DFT results

At the DFT (r2SCAN) level, BaW2TeO9(001) surface [P2_1] (Ba-terminated, with O beneath) shows a surface energy of 0.52 J/m2.

According to DD-RSH-CAM, V_Cs in CsAgHfTe3 [P2_1/m] has a transition level above valence band (0/-1) of 0.03 eV and a transition level below conduction band (0/-1) of 0.93 eV.

According to r²SCAN with HSE06 band edges, Cl on O's site in Mg3TeO6 [R-3] (site 18f at 0.03 0.2 0.4) has an emission width at 300 K (hole capture at charge 0) of 0.80 eV.

At the r²SCAN with HSE06 band edges level, F_O in SrAu2O4 [I4_1/a] (remark: further charges may be stable) shows a unpaired electrons (charge +1) of 0.00, a unpaired electrons (charge 0) of 1 and a unpaired electrons (charge -1) of 0.00.

At the r²SCAN+rVV10 level, Sr5CaTe6(10-1) surface [C2/m] (Sr5CaTe6-terminated, with Sr5CaTe6 beneath) shows an outer atoms move out from slab middle (Te) of 0.06 Å, an outer atoms move out from slab middle (Sr) of -0.07 Å and an outer atoms move out from slab middle (Ca) of -0.19 Å.

At the r²SCAN+rVV10 level, the (001) surface of AgCuInGaTe4 [I-4] (ending in half a plane of Te over AgGa, from the bulk band edges) shows an electron affinity of 4.05 eV.

At the r²SCAN with HSE06 band edges level, Zn_Cu in KCu3Te2 [C2/m] (site 4i at 0.09 0 0.41) shows an emission width at 300 K (hole capture at charge 0) of 0.26 eV.

According to DFT (r2SCAN), SmMoO4F(001) surface [P2_1/c] (O-terminated, with F (out of OF), O (out of OF) and Mo beneath) has a surface energy of 0.66 J/m2.

According to DFT (r2SCAN), the (11-1) surface of BeAs2 [C2/c] (ending in Be3As3 over 4 As) has a calculated gap at face of 0.63 eV.

According to hybrid DFT (HSE06), migration of the Al_Zr–V_Zr pair in ZrO2 (monoclinic, q=-5) (remark: The guest and the vacancy have formal charges of one sign, so they may repel, and be kept together only by the definition; this method missed its lab check) has a migration barrier (along [0 0 1]) of 2.05 eV.

According to DFT (r2SCAN), a random solid solution of Ti0.267Nb0.733C [Fm-3m] has a mixing energy of -22.7 meV/atom, an interaction parameter of -0.232 eV per shared site, a density of 7.03 g/cm³ and a volume above Vegard's law of 0.2 %.

At the r²SCAN with HSE06 band edges level, C on O's site in La2W2O9 [P-1] (site 2i at 0.49 0.15 0.72, in the growth that favours it most) (remark: further charges may be stable) shows a formation energy with Fermi level at valence band top (charge -2) of 10.52 eV.

According to r²SCAN+rVV10, V_Se^{0} in cristobalite-like GeSe2 [I-42d] (Se-rich) has a defect formation energy of 1.56 eV.

According to r²SCAN+rVV10, Nb(S2)(P2S6) [Cmce] has an exfoliation energy of 10.5 meV/Å², an exfoliation energy of 56 meV/atom, a layer ionisation energy of 5.63 eV and a layer electron affinity of 3.97 eV.

At the hybrid DFT (HSE06) level, a random alloy of Y5.333Sc0.667WO12 [R-3] shows a calculated band gap with spin-orbit coupling of 4.49 eV.

According to r²SCAN+rVV10 with HSE06 band edges, Li_Mg in MgCdZn2Te4 [I-42m] (in the growth that favours it most) has a formation energy with Fermi level in mid gap of 0.01 eV.

At the DFT (r2SCAN) level, Bi6ZnO8(SO4)2(100) surface [C2] (O-terminated, with O beneath, from the bulk band edges) shows an electron affinity of 2.58 eV.

At the DFT (r2SCAN) level, the (001) surface of BaZn5 [Cmcm] (ending in half a plane of Zn over BaZn3) shows a work function of 3.31 eV.

At the DFT (r2SCAN) level, Sr2MgRhO6(001) surface [I4/m] (Sr2O2-terminated, with MgRhO4 beneath, from the bulk band edges) shows an electron affinity of 4.22 eV.

According to r²SCAN+rVV10, CdSe [P6_3mc] has an energy above hull of 0.0 meV/atom, a cohesive energy of 2.74 eV/atom and a density of 5.60 g/cm³. In the lab, CdSe (cadmoselite, P63mc) shows a density of 5.6738 g/cm³ (X-ray density).

At the r²SCAN with HSE06 band edges level, C_N in ZnAlON [Pmc2_1] shows a transition level above valence band (+1/0) of 0.87 eV, a transition level below conduction band (+1/0) of 2.57 eV, a transition level above valence band (0/-1) of 1.85 eV and a transition level below conduction band (0/-1) of 1.60 eV.

According to r²SCAN with HSE06 band edges, Li_Zn in monoclinic ZnWO4 has a unpaired electrons (charge +1) of 0.00, a unpaired electrons (charge 0) of 1 and a unpaired electrons (charge -1) of 0.00.

At the DFT (r2SCAN) level, a neutral Cr vacancy in Sc2Cr4Si5 [Ibam] (site 8g at 0 0.31 0.25, Cr-rich) shows a unrelaxed formation energy of 1.70 eV and a change of net moment of 0.8 μB.

At the DFT (r2SCAN) level, NaBC4O8(001) surface [Cmcm] (O-terminated, with O and C beneath) shows a surface energy of 0.12 J/m2.